Calculated properties

compound & symmetry & method & states at the Fermi level [per eV per atom] \\
\hline
Ag12Al3In & P4/mmm & DFT-r2SCAN & 0.28 \\
Ga6Hf4Ir7 & Im-3m & DFT-r2SCAN & 0.74 \\